DFT results

Cu2GeS3 [Imm2], Sn substituting for S (next to 2 Cu and 2 Ge), 1 in 15 by r2SCAN+SOC (remark: doubtful: the average over energy may be far from the value at the Fermi level itself, and can even change the other way) -> density of states within about 0.4 eV of the Fermi level 0.164 states/eV per atom
auricupride (AuCu₃), Ga-for-Cu substitution, substitution level 1/24 by HSE06 (remark: doubtful) -> density of states within about 0.4 eV of the Fermi level 0.236 states/eV per atom
ordered SrYAuSe₁.₅S₁.₅ [Pm] by PBEsol -> mean electron mass 0.46 m_e
ordered Hg₀.₂Zn₀.₈S₀.₆Te₀.₄ [Cm] by PET-OMat-S (machine-learned potential) (remark: without LO-TO splitting) -> top optical phonon 301 cm-1
magnesium nickel silicide (MgNi₂Si₂) [I4/mmm] by MACE-MPA-0 (machine-learned potential) -> volume 14.3 Å³/atom
Mg₃PdCu intermetallic [Cmcm], (100) surface, thickness t = 6.7 Å by PBEsol (remark: doubtful) -> density of states within about 0.2 eV of the Fermi level 0.367 states/eV per atom
ZrPdIn₂ intermetallic [Cmcm] by optB88-vdW -> density of states within about 0.2 eV of the Fermi level 0.597 states/eV per atom
Fe₂Al intermetallic [I4/mmm] by HSE06 (remark: doubtful: it includes the strain energy of another functional's geometry) -> energy of formation -0.18 eV/atom
ordered CdS₀.₆Se₀.₂Te₀.₂(010) slab [Imm2], thickness t = 8.5 Å by HSE06 -> calculated band gap 1.82 eV
Y₂CrMoCSi₂(010) slab [Cm], thickness t = 3.7 Å by HSE06 -> ionization energy 3.69 eV
manganese(II) fluorosulfate (MnS₂O₆F₂) [P-3], neutral F vacancy, supercell size: 33 atoms by r2SCAN+rVV10 -> net spin moment of the cell 14 μB
zirconium molybdenum sulfide (ZrMoS₄) [P-3m1], N-for-S substitution (site 4 of 4), substitution level 1/32 by r2SCAN -> density of states within about 0.4 eV of the Fermi level 0.204 states/eV per atom
delafossite CuGaO2 [R-3m], (10-10) surface, 5.1 Å film by SevenNet-0 (machine-learned potential) -> surface energy 1.00 J/m2
rubidium gold oxide (Rb₄Au₂O) [C2/m], (010) surface, thickness t = 8.7 Å by PBEsol -> surface energy 0.20 J/m2
Bi5SbS2Te7 [Cm], sheet, 2 layers by HISS -> calculated smallest direct gap 1.296 eV, hole mass (harmonic mean over directions) 1.961 m_e
Zn₂In₃ intermetallic [P6₃/mmc], Cd-for-In substitution (10-fold site), substitution level 1/18 by HSE06 -> density of states within about 0.4 eV of the Fermi level 0.337 states/eV per atom
Ga₄Al₂BP₇ [R3m] by DSH -> calculated widest gap near the Fermi level 1.577 eV, calculated gap between filled and empty levels 1.577 eV
Sr₂AgBi intermetallic [Fm-3m] by PBEsol -> calculated band gap 0.00 eV
IrCo₄Al₅ intermetallic [Cmmm] by r2SCAN+rVV10 -> energy of formation -0.62 eV/atom
Hf5MnFe4 [P4/mmm], (110) surface, 8.8 Å film by HSE06 -> density of states within about 0.2 eV of the Fermi level 0.398 states/eV per atom, spin polarisation near the Fermi level -0.32 %, largest spin moment on one atom 3.901 μB
Zr2RuPtGe2 [Pmc21] by PBEsol -> density of states within about 0.4 eV of the Fermi level 0.593 states/eV per atom, energy of mixing from ZrRuGe and ZrPtGe in the Pnma structure 1.459 meV/atom
MgPt₃Ga₃ intermetallic [R-3], (10-11) surface, thickness t = 11.0 Å by HISS -> density of states within about 0.2 eV of the Fermi level 0.248 states/eV per atom
tantalum selenide (Ta₇Se₁₂) [C2/m] by PET-OMat-S (machine-learned potential) (remark: doubtful: it includes the strain energy of another functional's geometry) -> energy of formation -0.77 eV/atom
LiCaBi intermetallic [Pnma], (010) surface, thickness t = 11.7 Å by mBEEF (remark: doubtful: it includes the strain energy of another functional's geometry) -> surface energy 0.69 J/m2